Calculated properties

With r²SCAN, we obtain for a Zn atom (bonded to 4 O at 1.90 to 2.05 Å) in amorphous InGaZnO4 of low density (4.75 g/cm³) (defect-free, quenched sample 7) (remark: such values missed their lab check; a learned potential made the glass) a ⁶⁷Zn quadrupole coupling constant (C_Q) of 23.0 MHz and a quadrupole asymmetry parameter η of 0.81.